Calculated properties

Sc<sub>3</sub>Se<sub>4</sub> (010) surface [Cmmm], top layer a half-occupied layer of ScSe<sub>2</sub>, then Sc<sub>2</sub>Se<sub>2</sub>; r2SCAN meta-GGA; out-of-plane displacement of outer scandium atoms (positive away from the slab centre): -0.15 Å; out-of-plane displacement of outer selenium atoms (positive away from the slab centre): 0.01 Å
BiAuOTe [P4/nmm], (102) surface, ending in AuO over Te; r2SCAN meta-GGA; out-of-plane displacement of outer oxygen atoms (positive away from the slab centre): -0.33 Å; out-of-plane displacement of outer gold atoms (positive away from the slab centre): -1.22 Å